Compound & System & Theory & Remark & Result \\
\hline
first transition state in the aqueous cleavage of the Si-N bond of Si(OH)3-NHSiF3 (a cluster model of silicon nitride) by acid hydrolysis with H3O⁺ & 3 further explicit waters, etchant at 1 mol/L, associative path; at this point: Si-O forms & B3LYP-D4/C-PCM & - & distance between the central Si and the leaving N 1.880 Å; unsigned wavenumber of the imaginary mode 49 cm⁻¹; forming Si–O bond distance 2.770 Å; angle between the incoming and leaving groups at the reaction center 169 degrees \\
amorphous indium gallium zinc oxide with an atomic ratio of In:Ga:Zn = 3:1:2 & O atom (of a hydroxyl; neighbours In at 2.13 Å (which has 5 O), In at 2.16 Å (6 O); H at 0.973 Å; 0.97 Å from the defect) at interstitial H (charge +1; as a hydroxyl; nearest metals In at 2.6 Å, In at 2.7 Å, Ga at 2.9 Å, In at 3.0 Å and Ga at 3.1 Å) & LAK on r2SCAN geometries & such values missed their lab check; a learned potential made the glass & ¹⁷O NMR quadrupolar coupling parameter C_Q -6.52 MHz; EFG asymmetry parameter η 0.47 \\